DFT results

The reaction SiMe2(NMe2)2 → SiMe2(NMe2)* + NMe2* (dissociative adsorption) on bare monoclinic HfO2(-111) (lateral cell area of 1.31 nm²) was studied in r2SCAN+rVV10 (remark: the saddle may be that of another motion), where its Bader charge of the reacting Hf atom at the transition state equals 2.71 e, its Bader charge of the reacting O atom at the transition state equals -1.46 e, its Bader charge of the reacting Si atom at the transition state equals 3.04 e and its Bader charge of the reacting N atom at the transition state equals -1.35 e.